DFT results

When orthorhombic Cu$_{6}$AlSi (Pmm2, No. 25) is calculated with r2SCAN, the elastic constant C$_{44}$ is 54.2 GPa, the elastic constant C$_{55}$ is 64.4 GPa and the elastic constant C$_{66}$ is 61.7 GPa.

We ran r2SCAN on rhombohedral Pd$_{2}$CuAu (R-3m, No. 166) and found that its optical absorption per unit volume of a small spherical particle in water between 400 and 700 nm is 19 μm²/μm³ and its optical absorption per unit volume of a small spherical particle in water between 700 and 1350 nm is 4.3 μm²/μm³.

When orthorhombic RbSrCrF$_{6}$ (Imma, No. 74) is calculated with r2SCAN+U, the mean atoms-in-molecules (AIM) charge on Rb is 0.93 e, the mean atoms-in-molecules (AIM) charge on Sr is 1.73 e, the mean atoms-in-molecules (AIM) charge on Cr is 2.05 e and the mean atoms-in-molecules (AIM) charge on F is -0.78 e.

When ScNi3CuB (P6/mmm) is calculated with r2SCAN, the Sc-3d N(E$_{F}$) per eV per Sc atom is 0.69, the Ni-3d N(E$_{F}$) per eV per Ni atom is 0.35, the Cu-3d N(E$_{F}$) per eV per Cu atom is 0.15 and the B-2p N(E$_{F}$) per eV per B atom is 0.28.

When monoclinic Rb$_{4}$AmO$_{4}$ (C2/m, No. 12) is calculated with r2SCAN+rVV10, the minimum Am–O interatomic distance is 2.06 Å and the minimum Rb–O interatomic distance is 2.64 Å.

We ran r2SCAN+rVV10 on tetragonal (H$_{5}$O$_{2}$)$_{2}$(SeO$_{4}$) (P-42$_{1}$c, No. 114) and found that its conduction-band effective mass is 0.68 m_0.

When triclinic C$_{14}$H$_{20}$O$_{3}$ (P-1, No. 2) is calculated with HSE06, the calculated bandgap energy is 5.76 eV.

We ran r2SCAN+rVV10 on monoclinic C$_{5}$HBrClN$_{3}$S (P2$_{1}$/c, No. 14) and found that its zz component of the H electric-field-gradient tensor in its principal axis system is 2.75 ×10²¹ V/m², its EFG asymmetry parameter η at the H site is 0.07, its magnitude of C$_{Q}$(H) is 0.190 MHz, its maximum hydrogen nuclear quadrupole resonance (NQR) frequency is 0.146 MHz, its zz component of the S electric-field-gradient tensor in its principal axis system is 19.5 ×10²¹ V/m² and its EFG asymmetry parameter η at the S site is 0.07.